DFT results

Calculations on TiW$_{2}$C$_{2}$ (R$\bar{3}$m) with r2SCAN meta-GGA yield a calculated bandgap energy of 0.00 eV.